Task: estimate the PBEsol on HSE06 geometries result for Ru on Ti's site in rutile TiO2 [P42/mnm] (charge +3, spin 1/2, about Cs symmetry).
Answer: total spin-up minus spin-down population of the O atoms 0.34 electrons, total spin-up minus spin-down population of the Ru atoms 0.60 electrons and total spin-up minus spin-down population of the Ti atoms 0.07 electrons